Q: What does EV93 give for Co2Pt3Cu(110) (space group P4/mmm) (film thickness 7.6 Å)?
A: The net spin moment is 0.84 μB/atom.

Task: estimate the PBEsol result for Cs2LiFeCl6(110) (space group Fm-3m) (film thickness 10.6 Å) (remark: not the ground state).
Answer: net spin moment 0.49 μB/atom

Q: What does PBEsol give for IrCo2Al(110) (space group P4/mmm) (film thickness 7.4 Å)?
A: The net spin moment is 0.21 μB/atom.

Task: estimate the PBEsol+SOC result for zircon GdVO4(100) (film thickness 3.6 Å).
Answer: net spin moment 1.16 μB/atom

Task: estimate the optPBE-vdW result for the (001) surface of Co2Ag2Cu3 (space group C2/m) (11.8 Å film).
Answer: net spin moment 0.46 μB/atom

Q: What does WC give for NaFeGe2O6(001) (space group C2/c) (film thickness 7.9 Å) (remark: not the ground state)?
A: The net spin moment is 0.49 μB/atom.

Task: estimate the rev-vdW-DF2 result for VCrRuGa (space group F-43m) (remark: doubtful).
Answer: net spin moment 0.47 μB/atom

Task: estimate the PBEsol result for elpasolite K2NaCrF6(110) (film thickness 5.8 Å).
Answer: net spin moment 0.30 μB/atom